DFT results

## a free-standing (110) film of 6 cation layers cut from tetragonal (P42/nmc) Hf0.5Zr0.5O2, indexed on a 3.6 × 3.6 × 5.2 Å cell, Hf and Zr in alternate planes, with 2 NH3 taken up on each face per 26 Å² cell
r²SCAN+rVV10 results
remark: not checked against measurements; it may have no barrier to the lower form; only metastable
cation interlayer relaxation Δd_1,2 vs. bulk (counted from the surface inward, top and bottom averaged): -1.5 %
cation interlayer relaxation Δd_2,3 vs. bulk (counted from the surface inward, top and bottom averaged): 0.6 %
cation interlayer relaxation Δd_3,4 vs. bulk (counted from the surface inward, top and bottom averaged): 0.0 %

## a free-standing (-101) film of 4 cation layers cut from monoclinic (P21/c) ZrO2, bare
r²SCAN+rVV10 results
remark: this method missed its lab check; the film left that phase as it relaxed, and what it became depends on the search
cation interlayer relaxation Δd_1,2 vs. bulk (counted from the surface inward, top and bottom averaged): -9.3 %
cation interlayer relaxation Δd_2,3 vs. bulk (counted from the surface inward, top and bottom averaged): -16.4 %

## free-standing (011) slab of polar orthorhombic (Pca21) HfO₂ with 8 cation layers, polar axis c, with 3 HCl taken up on each face per 37 Å² cell
r²SCAN+rVV10 results
remark: not checked against measurements; it may have no barrier to the lower form; only metastable
relative change in interlayer spacing from the bulk value for cation layers 1 and 2 (layer 1 at the positive face of the polarisation): -4.6 %
relative change in interlayer spacing from the bulk value for cation layers 2 and 3 (layer 1 at the positive face of the polarisation): 2.3 %
relative change in interlayer spacing from the bulk value for cation layers 3 and 4 (layer 1 at the positive face of the polarisation): 1.2 %
relative change in interlayer spacing from the bulk value for cation layers 4 and 5 (layer 1 at the positive face of the polarisation): -0.3 %
relative change in interlayer spacing from the bulk value for cation layers 5 and 6 (layer 1 at the positive face of the polarisation): 2.4 %
relative change in interlayer spacing from the bulk value for cation layers 6 and 7 (layer 1 at the positive face of the polarisation): 4.1 %